First-principles data

With r2SCANh, we obtain for rhombohedral ordered Sn0.75Ge0.25S (space group R3, rhombohedral) an εs of 19.1.